Calculated properties

transition-state theory on ωB97M-V//r2SCAN+rVV10 predicts that butanethiol adsorbed on methylated a-SiO2 (SiOCH model) with 2.8 Si-CH3 and 1.4 OH per nm² (supercell area of 1.45 nm²) (remark: not checked against measurements; one patch of a glass that a learned potential made; the slab may have a lower form) has a k_B T² d ln k_des/dT for molecular desorption at 250 °C of 0.65 eV, a log10 of the first-order rate constant for molecular desorption in s⁻¹ at 150 °C of 9.1, a log10 of the first-order rate constant for molecular desorption in s⁻¹ at 250 °C of 10.6, a log10 of the first-order rate constant for molecular desorption in s⁻¹ at 350 °C of 11.6 and a log10 of the first-order rate constant for molecular desorption in s⁻¹ at 450 °C of 12.3.
r2SCAN gives an In atom (bonded to 5 O; 2.71 Å from the defect) at an O vacancy holding two H (charge +2; as one H on metal and a hydroxyl; the missing O was bonded to 2 In, 1 Ga and 1 Zn; nearest metals Ga at 1.7 Å, Zn at 2.2 Å, In at 2.3 Å, In at 2.3 Å and In at 3.7 Å) in melt-quenched amorphous InGaZnO4 (quench rate 270 K/ps) (remark: not checked against measurements; a learned potential made the glass; without the cell's charged background, about 0.2 eV higher per unit of positive charge; with the core hole its sign may differ) a ΔE_B(In 1s, initial state) with respect to the pristine-film In average of 0.30 eV and a change in the atom's initial-state In 1s binding energy on introducing the defect of 0.36 eV.
PBEsol on r2SCAN geometries gives Sc on Ti's site at the I2 stacking fault on (0001) in Ti [P63/mmc] (remark: not checked against measurements) a ΔE_seg (site adjacent to the fault plane, nearest position, negative = segregation favored) of 0.042 eV and a segregation energy at the lowest-energy site near the fault (negative = bound) of 0.005 eV.
r2SCAN gives slip by [100] on (010) in MoSi2 [I4/mmm] (between atomic planes 1.60 Å apart) a length of the slip vector, b of 3.202 Å.
r2SCAN with HSE06 band edges gives a substitutional Sn impurity at the As site (SnAs) in CuAu-I AlGaAs2 (ordered alloy, under the most favorable growth conditions for the defect, Δμ_Sn = 0 eV and Δμ_As = -0.9 eV relative to the elemental phases) (remark: not checked against measurements) a formation energy at the VBM for charge state 0 of 1.57 eV, a formation energy at the VBM for charge state -1 of 2.15 eV and a ΔH_f (E_F = E_VBM + E_g/2) of 1.23 eV.
PBEsol + Landauer transport predicts that Al at the (10-13)[1-210] symmetric tilt grain boundary in hcp Ru (substituting for Ru, 1.5 solute atoms per nm²) (remark: the same calculation in r2SCAN missed its lab check on pure metals' clean boundaries; may not be converged) has an increase in resistance-area product over the clean boundary of 0.087 fΩ m², a resistance-area product of 0.408 fΩ m², a mean electron reflection probability of 41.7 % and a G/A (Landauer) of 1.022 ×10¹⁵ S/m².
LAK on r2SCAN geometries gives an O atom (bonded to 2 Ga and 1 Zn; 3.25 Å from the defect) at interstitial H (charge +1; as a hydroxyl; nearest metals In at 2.6 Å, In at 2.6 Å, In at 3.0 Å, Ga at 3.2 Å and In at 3.8 Å) in a-InGaZnO (In:Ga:Zn = 3:1:1) (remark: such values missed their lab check; a learned potential made the glass) a ¹⁷O quadrupole coupling constant (C_Q) of 3.19 MHz.
harmonic transition-state theory on RPBE//rev-vdW-DF2 gives the reaction Ta(CH3O)N* → TaN* + CH3O* on N-terminated ε-TaN(10-11) a log₁₀ of the forward rate constant k_f (s⁻¹) at 200 °C of -3.0, a log₁₀ of the forward rate constant k_f (s⁻¹) at 300 °C of -0.4, a log₁₀ of the forward rate constant k_f (s⁻¹) at 400 °C of 1.4 and a log10 of the backward rate constant in site⁻¹ s⁻¹ at 300 °C and unit coverages of 5.3.
binary-encounter-Bethe (BEB) theory on Hartree-Fock orbitals with an ωB97M-V threshold gives gaseous GaMe(NHMe) (name: methyl(methylamido)gallium) (remark: not checked against measurements) a maximum total electron ionization cross section σ_max of 11.4 Å² and an electron impact energy at maximum σ_ion of 74 eV.
r2SCAN-D4//ωB97X-D3(BJ) gives gaseous MgI (name: magnesium monoiodide) (remark: not checked against measurements) a vertical ionization energy of 7.54 eV, an adiabatic IP of 7.52 eV, a vertical electron affinity EA_v of 1.34 eV, an EA_ad of 1.56 eV and a negative-ion vertical detachment energy of 1.63 eV.
RPBE//rev-vdW-DF2 gives the reaction Rh(acac)3(g) + 15/2 H2(g) → Rh(s) + 6 CO(g) + 9 CH4(g) (acac: acetylacetonate) (remark: this method missed its lab check, putting depositions too far uphill) a ΔE_rxn (electronic) of -3.34 eV, a reaction Gibbs energy at 200 °C with all gaseous species at partial pressures of 1 bar of -8.47 eV, a reaction Gibbs energy at 300 °C with all gaseous species at partial pressures of 1 bar of -9.61 eV and a reaction Gibbs energy at 400 °C with all gaseous species at partial pressures of 1 bar of -10.70 eV.
r2SCAN+rVV10 gives HF adsorbed on Si(111), with one H on each top Si atom (coverage 0.87 per nm², intact) a minimum non-bonding H···H separation, adsorbate to surface of 1.64 Å and a largest-magnitude change in F-H bond length on adsorption (signed) of 0.010 Å.
BEEF-vdW on rescaled rev-vdW-DF2 geometries gives inward hopping of O atoms at the NiSi(111) surface with Ni/Si termination (axes b < a < c, 1.3 O atoms/nm², from its most stable site on the surface to that up to 2.15 Å deep) (remark: not checked against measurements; the saddle leads to a state with a displaced host atom) an energy barrier for the entire pathway, neglecting zero-point vibrational energy of 3.66 eV.
scalar-relativistic LDA predicts that the W–Pt pair (neutral atoms, isolated) (lowest-energy electronic solution found, vs. two non-interacting atoms) (remark: not checked against measurements; lacks spin-orbit coupling, which matters here) has a potential energy of interaction with the atoms 1.1 Å apart of 176.8 eV, a potential energy of interaction with the atoms 1.2 Å apart of 106.6 eV, a potential energy of interaction with the atoms 1.3 Å apart of 63.40 eV, a potential energy of interaction with the atoms 1.4 Å apart of 36.44 eV, a potential energy of interaction with the atoms 1.5 Å apart of 19.52 eV and a potential energy of interaction with the atoms 1.6 Å apart of 8.986 eV.
harmonic transition-state theory on RPBE//rev-vdW-DF2 predicts that the reaction Ni(iPr-dad)* → Ni(CH3CH(CH3)NCHCHNC(CH3)CH3)* + H* on Al/Ni-terminated NiAl(110) (iPr-dad: 1,4-diisopropyl-1,4-diazabutadiene) has a log₁₀ of the forward rate constant k_f (s⁻¹) at 200 °C of -3.2, a log₁₀ of the forward rate constant k_f (s⁻¹) at 300 °C of -0.6, a log₁₀ of the forward rate constant k_f (s⁻¹) at 400 °C of 1.2 and a log10 of the backward rate constant in site⁻¹ s⁻¹ at 300 °C and unit coverages of 2.7.
LDA gives wurtzite Al0.75Sc0.25N with 12.5% Mg on the cation sublattice compensated by V_N on 4.17% of N sites (σ = 0, monodomain, single SQS configuration, Al30Sc12Mg6N46) (remark: not checked against measurements) a piezoelectric tensor component e33 of 2.80 C/m2, a piezoelectric tensor component e31 of -0.70 C/m2, a piezoelectric tensor component e15 of -0.24 C/m2 and a substrate-clamped piezoelectric coefficient (e31,f) of -2.73 C/m2.